Computed values

Task: estimate the HSE06 result for MoZn2O5 (space group C2) (at 6 GPa).
Answer: calculated band gap 3.27 eV